An O atom (bonded to 2 Ga and 1 Zn; 2.68 Å from the defect) at interstitial H (charge -1; as a hydroxyl; nearest metals Ga at 2.3 Å, Ga at 2.4 Å, Ga at 2.7 Å, Zn at 2.7 Å and Zn at 2.7 Å) in amorphous InGaZnO4 was studied in HSE06 on r2SCAN geometries (remark: such values missed their lab check; a learned potential made the glass; the structure isn't a minimum in HSE06; it may ionize in a larger cell; metals trap two of the electrons, and in HSE06 such forms are almost never as stable as charge +1; includes a lasting rearrangement of the glass), where its ¹⁷O quadrupolar coupling constant C_Q equals 4.77 MHz.

Within LAK on r2SCAN geometries, an O atom (neighbours Ga at 1.82 Å (which has 4 O), Ga at 1.87 Å (5 O), Ga at 2.10 Å (5 O); 2.42 Å from the defect) at an O vacancy holding one H (charge -1; as H on metal; the missing O was bonded to 4 Ga; nearest metals Ga at 1.7 Å, Ga at 2.0 Å, Ga at 2.2 Å, Ga at 2.2 Å and Ga at 3.3 Å) in indium gallium oxide (amorphous, 1 In per 2 Ga) (remark: such values missed their lab check; a learned potential made the glass; it may ionize in a larger cell; metals trap two of the electrons, and in HSE06 such forms are almost never as stable as charge +1) is found to have a ¹⁷O quadrupolar coupling constant C_Q of 5.85 MHz and an EFG asymmetry parameter η of 0.23.

An O atom (bonded to 2 In and 2 Zn; 3.83 Å from the defect) at interstitial H (charge -1; as H on metal; nearest metals Zn at 1.6 Å, In at 2.0 Å, In at 2.4 Å, Zn at 2.8 Å and Ga at 3.7 Å) in amorphous multicomponent oxide with In, Ga and Zn cations in a mole ratio of 2:1:1 was studied in LAK on r2SCAN geometries (remark: such values missed their lab check; a learned potential made the glass; usually not the lowest form at this charge; includes a lasting rearrangement of the glass), where its ¹⁷O quadrupolar coupling constant C_Q equals -2.39 MHz.

Within DFT-r2SCAN, an O atom (bonded to 1 In, 1 Ga and 2 Zn; 2.72 Å from the defect) at an O vacancy holding one H (charge +1; as H on metal; the missing O was bonded to 2 In, 1 Ga and 1 Zn; nearest metals Zn at 2.0 Å, In at 2.1 Å, Ga at 2.3 Å, In at 2.5 Å and Zn at 3.2 Å) in amorphous In-Ga-Zn oxide (In:Ga:Zn = 3:1:2) (remark: such values missed their lab check; a learned potential made the glass) is found to have a ¹⁷O quadrupolar coupling constant C_Q of 3.16 MHz and an EFG asymmetry parameter η of 0.25.